Within MACE-MPA-0 (machine-learned potential), diamond (C) is found to have a bulk modulus of 359 GPa. As measured, C (Fd-3m) has a bulk modulus of 443 GPa (diamond, polycrystal, CVD diamond).
Within PET-OMat-S (machine-learned potential), Mo3CrN4 (P-6m2) (P3m1 order with 6% unlike pairs) is found to have a bulk modulus of 306 GPa.
TaMo$_3$C$_4$ (No. 221) (lattice fixed to that of TaTi$_3$C$_4$) was studied in PBEsol, where its bulk modulus equals 387 GPa.
Within PBEsol, MoCo$_2$ (No. 227) is found to have a bulk modulus of 271 GPa.